Computed values

Q: What does r²SCAN give for Mo13Cu3 [Amm2, no. 38]?
A: The lattice constant a is 6.308 Å, the lattice constant b is 8.776 Å, the lattice constant c is 8.688 Å, the density is 9.929 g/cm³ and the mean distance to the nearest neighbour is 2.648 Å.

Q: What does PBEsol give for GaFeHf4 [P4/mcc, no. 124]?
A: The lowest optical phonon at the zone centre (negative if imaginary) is 68.43 cm⁻¹.

Task: estimate the HSE06 result for Al7P2Bi3Sb2 [Cm].
Answer: calculated smallest direct gap 0.748 eV

Q: What does HSE06+D3(BJ) give for ordered Ga0.875Al0.125Se [P3m1, no. 156]?
A: The calculated band gap is 1.6 eV.

In experiments on GaSbO4 (tetragonal, P42/mnm), the density is 6.57 g/cm³.
Q: What does r²SCAN give for gallium antimonate [C2/m, no. 12]?
A: The density is 5.680 g/cm³, the mean distance to the nearest neighbour is 1.903 Å, the lattice constant a is 12.42 Å, the lattice constant b is 3.869 Å, the lattice constant c is 6.508 Å and the β of the conventional cell is 107.2 °.

Task: estimate the LDA result for C6H11F6N2P [P21/c, no. 14].
Answer: electron effective mass 3.62 m_e

Task: estimate the r²SCAN+rVV10 result for V2TiHf2Se10 [P-3m1, no. 164].
Answer: formation energy -1.2 eV/atom

Q: What does rSCAN give for wurtzite-derived beryllium silicon nitride?
A: The electron effective mass is 0.47 m_e.

Q: What does PBEsol give for Pt4NiGa [Cmmm] (spins alternating (001) planes)?
A: The density of states within about 0.4 eV of the Fermi level is 0.885 states/eV per atom, the largest spin moment on one atom is 0.000 μB and the energy relative to the ferromagnetic start is 3.01 meV per Ni atom.

Q: What does PET-MAD-S 1.6 (machine-learned potential) give for Ag2CuSbTe4 [I-4]?
A: The elastic constant C44 is 15.10 GPa, the Poisson's ratio (Hill average) is 0.386, the longitudinal speed of sound in a polycrystal is 3.066 km/s, the transverse speed of sound in a polycrystal is 1.320 km/s and the elastic Debye temperature is 140.6 K.

Task: estimate the r²SCAN+D3(BJ) result for BiCu3O4 [P63/mmc, no. 194].
Answer: density of states within about 0.4 eV of the Fermi level 0.377 states/eV per atom and largest spin moment on one atom 0.388 μB

Task: estimate the MS-PBEl result for La2LiO3H [Immm, no. 71] (sheared by +1.5% between the [100] and [010] axes).
Answer: hole mass (harmonic mean over directions) 0.973 m_e

Q: What does rSCAN give for Ga2TeS [P4/mmm]?
A: The volume is 22 Å³/atom.

Task: estimate the LDA result for La2AsBi [P4/mmm, no. 123] (same cell size and shape as Y2AsBi).
Answer: density of states within about 0.2 eV of the Fermi level 0.142 states/eV per atom

Task: estimate the PBE0@PBE result for AlGa2P3 [Cm, no. 8] ((010) in-plane biaxial strain of -1%).
Answer: calculated band gap 2.8 eV

Task: estimate the PBEsol result for ZrNi7 [P-6m2].
Answer: elastic constant C13 141.9 GPa, elastic constant C33 347.6 GPa, elastic constant C44 60.88 GPa, largest spin moment on one atom 0.293 μB, Poisson's ratio (Hill average) 0.349 and longitudinal speed of sound in a polycrystal 5.704 km/s